Simulation summary

Within r2SCAN meta-GGA, an O atom (bonded to 1 Ga and 3 Zn; 3.22 Å from the defect) at an O vacancy holding one H (charge -1; as H on metal; the missing O was bonded to 1 Ga and 2 Zn; nearest metals Zn at 1.3 Å, Zn at 1.6 Å, Ga at 1.7 Å, In at 3.1 Å and Zn at 3.5 Å) in a-InGaZnO4 at a low density of 5.24 g/cm³ (remark: such values missed their lab check; a learned potential made the glass; metals trap two of the electrons, and in HSE06 such forms are almost never as stable as charge +1; the sign means little, as η is near 1) is found to have a ¹⁷O quadrupolar coupling constant C_Q of -1.92 MHz and an asymmetry parameter η of the electric field gradient tensor of 0.91.